Simulation summary

[r2SCAN shifted to the HSE06 gap+SOC] Rb3CaPb2Br9 (P-3m1): long-wavelength limit of the optical refractive index n∞ = 1.92, high-frequency dielectric constant = 3.68, index of refraction at 589 nm = 2.04, zero-frequency electronic birefringence Δn(0) = 0.008, birefringence Δn at 589 nm = 0.005, energy at which direct absorption first reaches 1 per micrometre = 2.68 eV
[r2SCAN] BaAgAu4Sn2 (#166): density of states at the Fermi level = 0.24 per eV per atom
[r2SCAN] NbZn2 (#194): optical reflectivity R at 450 nm = 48 %, optical reflectivity R at 550 nm = 53 %, optical reflectivity R at 633 nm = 58 %, optical reflectivity R at 650 nm = 59 %
[HSE06] LaAlGe2O7 (#14): calculated band-gap energy = 5.34 eV
[r2SCAN] Ba2Ni2Al (#15): main component Vzz of the EFG tensor at Ba = -8.57 ×10²¹ V/m², asymmetry parameter of the electric field gradient at Ba = 0.79, absolute value of the nuclear quadrupole coupling constant of barium = 48.9 MHz, highest zero-field quadrupole resonance frequency of the Ba nuclei = 26.9 MHz, main component Vzz of the EFG tensor at Ni = 1.80 ×10²¹ V/m², asymmetry parameter of the electric field gradient at Ni = 0.31
[r2SCAN] LaRh2Bi3 (#26): abs. cross section per particle volume (small sphere in water, 400–700 nm) = 14 μm²/μm³, abs. cross section per particle volume (small sphere in water, 700–1350 nm) = 5.1 μm²/μm³
[r2SCAN+U] Co3Pa(BO3)4 (#5): shortest B–O distance = 1.32 Å, shortest Co–O distance = 1.94 Å, shortest Pa–O distance = 2.18 Å
[r2SCAN] Sc3Zn2Sn (#65): unscreened intraband plasma energy = 3.12 eV, minimum unscreened plasma energy over polarizations = 2.23 eV, first (lowest) plasmon energy = 13.77 eV, negative of the ratio of the real to the imaginary part of the permittivity at 633 nm = 0.02, solar absorptance of an opaque sample = 46 %, visible light transmittance of a 10 nm film = 24 %